Zr(NEtMe)4 adsorbed on α-cristobalite SiO2(101) with 4.9 single silanols per nm², molecular adsorption, coverage 0.61 nm⁻² by ωB97M-V//r²SCAN+rVV10 (remark: the same calculation in r2SCAN+rVV10 missed its lab check; at best metastable, as a reacted form is lower in r2SCAN+rVV10) -> binding energy to the surface (negative if bound) -1.12 eV
AlMe2Cl adsorbed on Si(111), with one Cl on each top Si atom, coverage 0.87 per nm², intact by HSE06-D3//r²SCAN+rVV10 (remark: not checked against measurements; counts from the monomer, though the vapour can be largely dimers) -> binding energy to the surface (negative if bound) -0.43 eV
HF adsorbed on fluorinated monoclinic HfO2(-111), with 18.3 F per nm², coverage 0.76 per nm², intact by ωB97M-V//r²SCAN+rVV10 (remark: not checked against measurements; the surface is metastable, as it has a lower form; a bond of the surface opens) -> binding energy to the surface (negative if bound) -0.73 eV
octafluorocyclobutane adsorbed on bare α-Al2O3(0001), molecular adsorption, coverage 0.73 nm⁻² by rev-vdW-DF2//r²SCAN+rVV10 (remark: not checked against measurements) -> binding energy to the surface (negative if bound) -0.47 eV